According to PET-OMAD-S (machine-learned potential), H6Hf2Te3Zr in Cm has a shear modulus (Hill average) of 73.77 GPa, a Young's modulus (Hill average) of 170.8 GPa, a Poisson's ratio (Hill average) of 0.158, a longitudinal speed of sound in a polycrystal of 4.574 km/s, a transverse speed of sound in a polycrystal of 2.916 km/s and an elastic Debye temperature of 402.2 K.
According to DFT (PBEsol), AsNa6PS8 in Pm has a shear modulus (Hill average) of 5.23 GPa, a Young's modulus (Hill average) of 14.59 GPa, a highest zone-centre vibration of the computed cell of 543.8 cm⁻¹, an energy of mixing from Na3AsS4 and Na3PS4 in the Pmn21 structure of 0.256 meV/atom, a Poisson's ratio (Hill average) of 0.396 and a longitudinal speed of sound in a polycrystal of 3.916 km/s.
At the PET-OMat-S+D3(BJ) (machine-learned potential) level, LiMgSb in P6_3mc shows a shear modulus (Hill average) of 13.93 GPa, a Young's modulus (Hill average) of 37.00 GPa, an elastic constant C11 of 67.63 GPa, an elastic constant C12 of 43.43 GPa, an elastic constant C13 of 21.37 GPa and an elastic constant C33 of 39.61 GPa.
According to PET-OMat-S (machine-learned potential), N3TaVZr in P3 has a shear modulus (Hill average) of 130.6 GPa, a Young's modulus (Hill average) of 332.1 GPa, an elastic constant C11 of 404.4 GPa, an elastic constant C12 of 188.8 GPa, an elastic constant C13 of 119.7 GPa and an elastic constant C33 of 522.6 GPa.